Calculated properties

With r2SCAN meta-GGA, we obtain for diffusion of interstitial fluorine in tantalum diboride [P6/mmm, No. 191] (highest saddle point for diffusion in the (001) plane, F coordinated by 2 B) (remark: the real crystal is probably full of vacancies, unlike this ideal one) a d_min(F-B) of 1.54 Å, a distance from F to the nearest ideal B lattice site of 1.17 Å and a F jump distance of 0.93 Å.